DFT results

the reactant complex of the gas-phase ligand exchange ScBr3 + GeH4 → ScHBr2 + GeH3Br, singlet
functional: ωB97X-D3(BJ)
r(Ge–Br) for the bond made in the reaction: 3.75 Å
Mayer bond order for the germanium–bromine bond established in the course of the reaction: 0.00